{"formula": "As4Se3Te3", "sg": "Cm", "xc": "derived from HSE06, and from the study of doping limits (r2SCAN+rVV10, against HSE06's band edges)", "separation of the n-type and p-type Fermi-level pinning energies [eV]": 0.18}
{"formula": "rock-salt BaTe", "sg": "Fm-3m", "xc": "derived from HSE06, and from the study of doping limits (r2SCAN+rVV10, against HSE06's band edges)", "separation of the n-type and p-type Fermi-level pinning energies [eV]": 4.11}